Calculated properties

Formula & Symmetry & Method & Co c-axis RMS displacement at 298 K [Å] & rms thermal displacement of Co atoms normal to the c axis at 298 K [Å] & Sb c-axis RMS displacement at 298 K [Å] & rms thermal displacement of Sb atoms normal to the c axis at 298 K [Å] & As c-axis RMS displacement at 298 K [Å] & rms thermal displacement of As atoms normal to the c axis at 298 K [Å] \\
\hline
trigonal CoSbAsO$_{6}$ & P$\bar{3}$1c & r2SCAN+U & 0.077 & 0.071 & 0.069 & 0.052 & 0.063 & 0.053 \\